DFT results

Calculations on a free-standing (111) slab of nonpolar orthorhombic (Pbcn) HfO$_{2}$ with 5 cation layers (reference cell for hkl: 4.9 × 5.7 × 5.2 Å, adsorbate loading per face: 4 H$_{2}$O per 48 Å²) with r²SCAN on r²SCAN+rVV10 geometries (remark: not checked against measurements; some molecules are loosely bound and turn easily; sensitive to the arrangement of H) yield an absolute difference in E$_{vac}$ between the top and bottom surfaces of 0.42 eV.
With PBEsol on r²SCAN+rVV10 geometries, we obtain for a free-standing (001) slab of monoclinic (P21/c) ZrO$_{2}$ with 6 cation layers (NH substituted for O on both faces, 1 per face per 27 Å² cell) (remark: not checked against measurements; sensitive to the arrangement of H) an absolute difference in E$_{vac}$ between the top and bottom surfaces of 0.00 eV.
With HSE06 on r²SCAN+rVV10 geometries, we obtain for a free-standing (001) slab of monoclinic (P21/c) Hf$_{0.5}$Zr$_{0.5}$O$_{2}$ with 6 cation layers (alternating Hf and Zr planes, 2 HF adsorbed per 27 Å² cell on each surface) (remark: not checked against measurements; sensitive to the arrangement of H) an absolute difference in E$_{vac}$ between the top and bottom surfaces of 1.30 eV and a shift in bulk-based ionization potential from the bare-slab value (averaged over both surfaces) of -0.23 eV.
With r²SCAN+rVV10, we obtain for an unsupported 6-cation-layer slab model of the rutile (P42/mnm) TiO$_{2}$ (101) surface ((2×1) cell, 3 H$_{2}$O(ads)/50 Å² on each side) (remark: not checked against measurements; sensitive to the arrangement of H) an absolute difference in E$_{vac}$ between the top and bottom surfaces of 0.08 eV and a shift in bulk-based ionization potential from the bare-slab value (averaged over both surfaces) of -0.68 eV.